DFT results

compound & space group & functional & lattice parameter a [Å] & c [Å] \\
\hline
tetragonal Ag2 Cr1 O5 Si1 & P4/nmm & PBE+U & 6.601 & 5.256 \\